DFT results

Within SevenNet-0 (machine-learned potential), Co3Fe2Pt4 (C2/m, monoclinic) is found to have a lowest Γ-point phonon frequency excluding acoustic modes (imaginary reported as negative) of 60.35 cm^-1.